Calculated properties

| Formula | Space group | System | Functional | Remark | Result |
|---|---|---|---|---|---|
| pristine Ru(0001) | - | reaction [C5H14NSi]* + HfCpCl3 → Cl* + [C5H14NSi]Hf(C5H5)Cl2* (HfCpCl3 = trichloro(cyclopentadienyl)hafnium) at a full inhibitor layer of (dimethylamino)trimethylsilane (bound by SiMe3(NMe2) → SiC5H14N* + ½ H2; 1.9 per nm²), cell footprint 1.57 nm² | r2SCAN+rVV10 | an unconfirmed saddle | reacting Hf-N distance at the transition state 2.26 Å; reacting Hf-Cl distance at the transition state 3.28 Å; reacting Cl-Ru distance at the transition state 2.67 Å |
| polar Pca2₁ Hf0.5Zr0.5O2 containing Ga on 6.25% of cation sites together with compensating O-site vacancies on 1.56% of O sites | - | (001) epitaxial film, biaxial strain of -3%, alloy modelled by one Hf15Zr15Ga2O63 SQS, spatially uniform switching where the spacer layers turn polar and the polar layers turn into spacers | HSE06 on r2SCAN+rVV10 geometries | - | calculated band gap (at the transition state) 5.14 eV |
| magnesium aluminate spinel | - | substitutional iron on the aluminum site (FeAl) | hybrid DFT (HSE06) | this method missed its lab check on levels | zero phonon line (hole capture at charge -1) 4.29 eV; relaxation energy (hole capture at charge -1) 1.18 eV; mean phonon energy (hole capture at charge -1) 77 meV; lower bound on the Huang Rhys factor (hole capture at charge -1) 15.3; classical barrier to nonradiative capture (hole capture at charge -1) 2.05 eV; emission peak if radiative (hole capture at charge -1) 3.11 eV |
| adlayer of acac on Al-terminated RuAl(100) | - | 1.07 nm² cell, acac: acetylacetonate | RPBE//rev-vdW-DF2 | not checked against measurements; at best metastable in rev-vdW-DF2 | mean formation energy per adsorbate (4.7 per nm², against CH4(g), H2O(g) and H2(g)) 6.03 eV |
| zinc-blende SiGe | F-43m, no. 216 | substitutional yttrium on the silicon site (YSi), atomically ordered alloy, global-minimum geometry for each charge state q | hybrid DFT (HSE06) | not checked against measurements | change in formation energy at a hydrostatic volume change of -1.5% (charge +1, Fermi level at the valence band top) 104 meV; change in formation energy at a hydrostatic volume change of +1.5% (charge +1, Fermi level at the valence band top) -108 meV; change in formation energy at -2% biaxial strain in the (001) plane in the most favourable orientation (charge +1, Fermi level at the valence band top) 157 meV; change in formation energy at +2% biaxial strain in the (001) plane in the most favourable orientation (charge +1, Fermi level at the valence band top) -183 meV; change in formation energy at -1% strain under uniaxial stress along [110] in the most favourable orientation (charge +1, Fermi level at the valence band top) 91 meV; change in formation energy at +1% strain under uniaxial stress along [110] in the most favourable orientation (charge +1, Fermi level at the valence band top) -68 meV |
| bilayer of α-In2Se3 (fourfold side down) on α-In2Se3 (fourfold side up) in AcBbA CbBaC stacking | - | stacking listed bottom to top, anions in uppercase | HSE06 on r2SCAN+rVV10 geometries | not checked against measurements | calculated band gap 1.27 eV |
| otherwise H-covered 4H-SiC(0001) | - | reaction SiCl3CH3(g) → SiCl2CH3* + Cl* (dissociative adsorption) at two neighbouring top atoms (bare Si and bare Si), 0.98 nm² cell | HSE06-D3(BJ)//r2SCAN+rVV10 | r2SCAN+rVV10 missed its lab check on barriers; a spin crossing wasn't calculated; its electronic state is in doubt | transition-state energy (relative to the separated reactants) -0.45 eV |
| amorphous GaZnO_x (Ga/Zn = 1/5) | - | O vacancy (charge +1; the missing O was bonded to 4 Zn; nearest metals Zn at 1.8 Å, Zn at 2.0 Å, Zn at 2.2 Å, Zn at 2.7 Å and Zn at 3.6 Å) | LAK on r2SCAN geometries | not checked against measurements; a learned potential made the glass; this form is never the stable one in HSE06 | standard deviation of the whole ESR pattern from In, Ga and H hyperfine splittings 0.4 mT; standard deviation of the whole ESR pattern from In, Ga and H hyperfine splittings (without the nucleus that adds most) 0.2 mT; participation ratio of the spin (as a share of a cell of about 150 atoms) 0.079 |
| interstitial O2 in a-InGaZnO with In:Ga:Zn = 1:3:2 | - | next to a void, where at charge 0 it settles as molecular O2 in the triplet state, both O atoms lacking bonds to metal cations | DFT (r2SCAN) | a learned potential made the glass; not checked against measurements, and a related check on crystals missed; one site in one model | effective correlation energy U -0.55 eV |
| In-Ga-Zn oxide (amorphous, 5:1:6 metal atomic ratio) | - | O atom (neighbours Zn at 1.87 Å (which has 4 O), Zn at 1.87 Å (4 O), Zn at 1.93 Å (4 O)), non-defective cell, melt-quench realization 3, spectrum broadened by 1 eV, photon energies calibrated using the experimental ZnO peak | r2SCAN with half a core hole | not checked against measurements; a learned potential made the glass | peak cross-section of the O K-edge absorption (1st of 3 peaks) 1.03 Mb; peak cross-section of the O K-edge absorption (2nd of 3 peaks) 0.61 Mb; peak cross-section of the O K-edge absorption (3rd of 3 peaks) 0.53 Mb |
| initially bare NiAl(110), after adsorbing 4.3 O per nm² | - | removal of one surface atom as NiO(g), 0.92 nm² cell | RPBE//r2SCAN+rVV10 | not checked against measurements; an upper bound | removal energy (at the easiest site found, with any ligands taken from the surface) 6.58 eV |
| In-Ga-Zn oxide (amorphous, 3:2:1 metal atomic ratio) | - | O atom (bonded to 1 In, 2 Ga and 1 Zn; 2.50 Å from the defect) at an O vacancy holding two H (charge 0; as two H on metals; the missing O was bonded to 2 In and 1 Zn; nearest metals In at 2.0 Å, Zn at 2.3 Å, In at 2.4 Å, Ga at 2.8 Å and Ga at 3.4 Å) | HSE06 on r2SCAN geometries | such values missed their lab check; a learned potential made the glass | quadrupole coupling C_Q of ¹⁷O -3.10 MHz |
| Te migration along the Σ5 (310)[001] symmetric tilt grain boundary in fcc Ag | - | - | RPBE | the same calculation in r2SCAN missed its lab check | segregation energy from its most stable site in bulk Ag (negative if bound) -0.47 eV |
| Sc_Al at the 180° domain wall parallel to (21-30) in hexagonal wurtzite AlN | - | an IDB* broken by a kink at every 2.5 cells, which steps forward by shifting these kinks along, carrying one defect of charge 0 on every 82 Å² of wall | HSE06 on r2SCAN+rVV10 geometries | not checked against measurements | barrier for the wall to step through the defect (easier direction) 0.838 eV; barrier for the wall to step through the defect (harder direction) 0.850 eV; highest overall climb for the wall to pass the defect (easier direction) 1.093 eV; highest overall climb for the wall to pass the defect (harder direction) 1.158 eV; barrier for the same area of wall without the defect 1.011 eV |
| P42/mnm SnO2 with [F_O] = 1.1×10²¹ cm⁻³ (2.08% of O sites) | - | neutral dopants arranged periodically, fixed undoped r2SCAN cell, without spin-orbit interaction | HSE06 on r2SCAN geometries | not checked against measurements | shift of the valence band edge on doping (aligned at the host's cores) -0.046 eV; spectral weight kept by the valence band edge 97 %; share of the valence band edge on F 0.1 %; shift of the conduction band edge on doping (aligned at the host's cores) -0.207 eV; spectral weight kept by the conduction band edge 99 %; share of the conduction band edge on F 0.4 % |
| EtCpH adsorbed on Si-terminated CoSi2(111) | - | EtCpH: 1-ethylcyclopentadiene | rev-vdW-DF2 | this method missed its lab check | adsorption energy (negative if bound) -1.18 eV; formation energy (against CH4(g) and H2(g)) 5.93 eV |